reaction Ru(C2H5)Cp(CO)2* → Ru(cyclo[CCHCHCHCH])(C2H5)(CO)2* + H* on Ru(0001) precovered with 7.5 CO per nm², simulation cell of 1.59 nm² in the surface plane
functional: RPBE//rev-vdW-DF2
transition-state energy referenced to the vapor-phase reactant: 2.27 eV
ΔΔE_TS (covered − clean, each vs. gas phase): 2.12 eV